Calculated properties

Formula	Case	Functional	Remark	Change in O 1s binding energy on introducing the defect (initial-state model, single atom, higher in value of 2 kinds of site 3.4 Å from the defect centre) [eV]	O 1s ΔBE due to the defect (initial state, single atom, r = 3.5 Å from the defect centre) [eV]	O 1s ΔBE due to the defect (initial state, single atom, r = 3.6 Å from the defect centre) [eV]	Zn 2p ΔBE due to the defect (initial state, single atom, r = 3.6 Å from the defect centre) [eV]
atomistic model 2 of the all-amorphous SiO2-on-InGaZnO4 stack	O vacancy with added Cl (charge +1; 6.4 Å into the amorphous InGaZnO4 from the interface; nearest its centre are Cl at 0.0 Å, Ga at 2.3 Å and Ga at 2.5 Å) in a stack	PBEsol on HSE06 geometries	atoms' shifts narrowly missed their lab check; one small model of the interface; includes a wider rearrangement of the stack	0.33	0.49	0.07	0.55